Simulation summary

Calculations on a Sb-on-Sn substitution (Sb<sub>Sn</sub>) (site 2 of 4) in Sn<sub>4</sub>PtS<sub>8</sub>Se<sub>2</sub> in P3m1, trigonal (doped with 8.33% antimony) with r²SCAN+D3(BJ) yield a lattice constant a of 3.673 Å, a lattice constant c of 29.27 Å, a mean distance from the doped site to its 6 nearest neighbours of 2.627 Å and a change in volume per atom of 0.323 %.
Calculations on Sn4SeS4 in I4/m with PBEsol+D3(BJ) yield a density of states within about 0.4 eV of the Fermi level of 0.411 states/eV per atom.